First-principles data

rSCAN gives MgHf3N4 (Pm-3m) an energy of formation of -1.95 eV/atom.
HSE06+D3(BJ) gives tetragonal V8Se3S (#107) a volume of 13.8 Å³/atom.